DFT results

Calculations on N on O's site near the interface of amorphous HfO2 on amorphous InGaZn4O7 (6.5 Å into the amorphous InGaZn4O7 from interface 2, at a site bonded to 1 Ga + 1 In + 2 Zn) with hybrid DFT (HSE06) (remark: one site in one model; the glass itself may hold the carrier; includes a wider rearrangement of the stack; not converged with the cell's size; an unsure charge correction; this method missed its lab check) yield a (+5/-1) charge transition level above the VBM of amorphous InGaZn$_4$O$_7$ of 1.90 eV, a trap depth below the conduction band of amorphous InGaZn$_4$O$_7$, +5/-1 transition of 0.57 eV, a (+5/-1) charge transition level above the VBM of amorphous HfO$_2$ of 1.93 eV and a trap depth below the conduction band of amorphous HfO$_2$, +5/-1 transition of 3.62 eV.